{"compound": "2H-silicon carbide", "system": "wurtzite input cell", "method": "PET-OMat-S (machine-learned potential)", "energy relative to the P63mc structure [meV/atom]": 5.96}